First-principles data

orthorhombic Al2NP in Pmc21 by r²SCAN => V/N 14.7 Å3/atom
cadmium stannate, film with its surfaces parallel to the (010) planes, around 10 angstroms thick, outermost cadmium swapped out for magnesium by PBEsol => ionization energy 6.57 eV
InSbSe3 in R3m, sheet, 2 layers by MS2 (remark: doubtful) => electron affinity 4.42 eV
2H-gallium(II) sulfide, ultrathin sheet, 1 ML by PBE+D4 => cleaving energy 0.36 J/m^2
hexagonal N6NbTa5 in P-62m, (10-10) facet, 9.0 Å thick film by r²SCAN => mean nearest-neighbour distance 2.025 Å, extent of the slab's atomic coordinates along the surface normal 8.242 Å, minimum nearest-neighbour distance 1.932 Å
orthorhombic NiGe in Pnma, (100) surface, 10.8 Å film by revPBE => calculated Eg 0.00 eV
trigonal C6Si5Sn in P3m1, V_C^0 (site 3 of 6), cell size N_atoms = 36 by B3LYP (remark: doubtful: the moment doesn't fit the electron count, so bands are partly filled on this k-mesh) => calculated largest energy gap near the Fermi level 0.341 eV, calculated energy gap between occupied and unoccupied states 0.000 eV, total spin magnetic moment of the cell 0.667 μ_B, largest atomic spin magnetic moment 0.062 μ_B
Zr2SnSiO8 in I-4m2 by SevenNet-0 (machine-learned potential) => lowest zone-center optical phonon frequency (negative if imaginary) 66.67 1/cm
rhombohedral GaInSeTe in R3m, ultrathin sheet, 3-layer slab by PBE+D3(BJ) => cleaving energy 0.33 J/m^2
rhombohedral SSn2Te in R-3m, (11-20) facet, 6.4 Å thick film by HSE06 (remark: doubtful: the step to a band edge, which was taken from another method's bands, may not hold here) => electron work function 4.40 eV
tetragonal HZO in P-4m2, V_O^0 (next to 2 Hf), pure-element reservoirs, 24-atom supercell by SevenNet-0 (machine-learned potential) => defect formation energy 6.48 eV
trigonal AgP2S6Sc in P-31c, ultrathin sheet, 2-layer slab by r²SCAN => electron affinity 4.11 eV
Cd3Mg4ZnS5Se3 in Cm by PBE => mass density 3.705 g/cm^3, mean nearest-neighbour distance 2.483 Å, a-axis lattice constant 27.90 Å, cell length b 4.150 Å, c lattice constant 7.183 Å, β angle of the conventional unit cell 104.8 degrees
monoclinic GePd3PtSi3 in Pm by PBEsol => mass density 9.320 g/cm^3, mean nearest-neighbour distance 2.440 Å, a-axis lattice constant 5.589 Å, cell length b 3.520 Å, c lattice constant 6.078 Å, β angle of the conventional unit cell 90.06 degrees
ε-indium monoselenide in P-6m2, ultrathin sheet, 3-layer slab by PBE+D3(BJ) => mean nearest-neighbour distance 2.662 Å, vertical height h between the lowest and highest atoms 21.98 Å, average spacing between neighboring layers 8.303 Å
hexagonal MgSe2Zn in P63mc, (10-10) facet, 7.2 Å thick film by PET-OMAD-S (machine-learned potential) => surface formation energy 0.40 J/m^2